Co8B3C (P422) by HSE06 (remark: doubtful: it relaxed to a cell whose proportions differ from the given one's by over 8%) → theoretical electronic band gap 0.00 eV